crystal, system, theory, remark, result
the gas-phase reaction SiHMe(OEt)2 → SiH2Me(OEt) + MeCHO, -, PBE0-D3(BJ), not checked against measurements, "ΔH‡ (298 K), one step 264.1 kJ mol⁻¹; Δ‡S (one step, 298 K, 1 bar) -11 J/(mol K)"
amorphous InGaZnO₄ surface at a coverage of 6.9 OH per nm², "Cl atom (bonded to Si, and to In of the surface) of intact adsorbed Si2Cl6, coverage 0.86 × 10¹⁴ cm⁻²", HSE06 ΔSCF on r2SCAN+rVV10 geometries, "not checked against measurements; one small patch, and a learned potential made the glass; the surface is metastable, as it has a lower form; at best metastable, as a reacted form is lower; a bond of the surface opens", Cl 2p3/2 binding energy shift relative to Cl bonded to Si in gas-phase Si₂Cl₆ -1.75 eV
bare Mo(110), "reaction SiMe2(NMe2)2 → SiMe2(NMe2)* + NMe2* (SiMe2(NMe2)2 = bis(dimethylamino)dimethylsilane), 1.12 nm² cell", r2SCAN+rVV10, not checked against measurements, reaction energy from the separated reactants to the adsorbed products -2.49 eV
a-In-Zn-O (cation ratio In:Zn = 2:1), "In atom (neighbours O at 2.09, 2.11, 2.13 and 2.58 Å; H at 1.88 Å; nearest metal In at 3.37 Å; 1.88 Å from the defect) at an O vacancy holding one H (charge +1; as H on metal; the missing O was bonded to 3 In; nearest metals In at 2.0 Å, In at 2.1 Å, In at 2.8 Å, In at 3.3 Å and In at 3.7 Å)", HSE06 ΔSCF on r2SCAN geometries, "not checked against measurements; a learned potential made the glass; without the cell's charged background, about 0.2 eV higher per unit of positive charge", In 3d core-level shift (CLS) from the mean In binding energy in the pristine film 0.60 eV
a-SiO₂ with a surface OH coverage of 4.1 per nm², "reaction O-H* + Ru(PhEt)(Et-chd) → O-Ru(PhEt)(Et-chd·H)* (Ru(PhEt)(Et-chd) = (1-ethyl-1,4-cyclohexadiene)(ethylbenzene)ruthenium), in-plane cell area 1.45 nm², pressure of the gas 10 Pa", transition-state theory on r2SCAN+rVV10, "this method missed its lab check on sticking probabilities; a higher saddle may lie on the way; a lower path may exist; an approximate top, which may be no true saddle; one patch of a glass that a learned potential made; the slab has a lower form", log10 of the reverse rate constant in s⁻¹ at 250 °C 7.6
amorphous In-Ga-Zn oxide (In:Ga:Zn = 1:1:4), "O atom (neighbours Ga at 1.90 Å (which has 3 O), In at 2.10 Å (4 O), In at 2.20 Å (6 O), Zn at 2.24 Å (4 O); 2.75 Å from the defect) at an O vacancy (charge +1; the missing O was bonded to 1 In, 1 Ga and 1 Zn; nearest metals Ga at 1.7 Å, In at 2.1 Å, Zn at 2.4 Å, In at 3.5 Å and In at 3.5 Å)", r2SCAN, not checked against measurements; a learned potential made the glass; it may ionize in a larger cell; this form is never the stable one in HSE06, ¹⁷O isotropic hyperfine coupling constant -53.7 MHz; principal ¹⁷O hyperfine coupling constant of smallest magnitude -46.0 MHz; principal ¹⁷O HFCC (middle in magnitude) -46.3 MHz; largest-magnitude principal value of the ¹⁷O hyperfine tensor -68.8 MHz
TiO₂ in the rutile structure with Al on 1 of the Ti sites and Cl on 1 of the O sites in 16 formula units, "lowest-energy config. found, stress = 0, SG Cm, ideal rutile axes, a ≤ b", PBEsol on r2SCAN+rVV10 geometries, not checked against measurements; the rutile cell can't hold a distortion that may lower it, average oxygen Born charge along a -2.85 e; average Born effective charge of O along the b axis -2.85 e; mean Born effective charge Z*cc of O -3.58 e; average chlorine Born charge along a -1.19 e; average Born effective charge of Cl along the b axis -1.19 e; mean Born effective charge Z*cc of Cl -1.47 e
germanium-doped wurtzite GaN (18.8% of the cation sites) with 6.25% compensating cation vacancies, "no applied stress, one SQS realization with cell contents Ga₃₆Ge₉N₄₈", r2SCAN+rVV10, -, volume per cation site 22.41 Å³; c/a 1.629; ⟨u⟩ 0.3774
"amorphous mixed oxide of indium, gallium and zinc in the atomic proportions 2:1:1", "Ga atom (neighbours O at 1.84, 1.88, 1.93 and 1.95 Å; nearest metal In at 2.97 Å; 1.8 Å from the defect) at an O vacancy (charge +1; the missing O was bonded to 1 In, 2 Ga and 1 Zn; nearest metals Ga at 1.8 Å, Ga at 1.9 Å, In at 2.2 Å, Zn at 2.2 Å and In at 3.7 Å)", r2SCAN, a learned potential made the glass; this form is never the stable one in HSE06, local s spin magnetization inside the PAW sphere 0.017 electrons; p-orbital spin population in the atom's PAW sphere 0.023 electrons; nd↑ − nd↓ in the atom's PAW sphere 0.013 electrons
amorphous In-Ga-Zn oxide (In:Ga:Zn = 4:1:1), "H atom (of a hydroxyl; nearest O at 1.009 and 1.64 Å; its O has Zn at 2.08 Å (which has 4 O), In at 2.17 Å (5 O), In at 2.31 Å (5 O)) at interstitial H (charge +1; as a hydroxyl; nearest metals Zn at 2.4 Å, In at 2.5 Å, In at 2.6 Å, In at 2.7 Å and In at 2.7 Å)", r2SCAN, "such values missed their lab check, which had only other elements; a learned potential made the glass", ²H quadrupolar coupling constant (C_Q) 0.171 MHz; EFG asymmetry parameter η 0.05
"amorphous mixed oxide of indium, gallium and zinc in the atomic proportions 1:2:1", "O atom (bonded to 1 In, 1 Ga and 1 Zn; 2.75 Å from the defect) at an O vacancy holding one H (charge +1; as H on metal; the missing O was bonded to 2 In and 1 Ga; nearest metals In at 2.0 Å, In at 2.1 Å, Ga at 3.0 Å, In at 3.3 Å and Zn at 3.3 Å)", HSE06 on r2SCAN geometries, such values missed their lab check; a learned potential made the glass, ¹⁷O quadrupolar coupling constant C_Q 5.51 MHz
"O₂ adsorbate on a fluorinated α-Al₂O₃(0001) slab, 15.3 bridging F atoms/nm²", "adsorbed without dissociation, 0.73/nm²", r2SCAN+rVV10, -, "Bader charge on the adsorbate (net, positive for electron loss) 0.00 e; VL shift upon adsorption 0.00 eV; adsorbate spin magnetic moment from Hirshfeld partitioning (absolute value) 1.99 Bohr magnetons"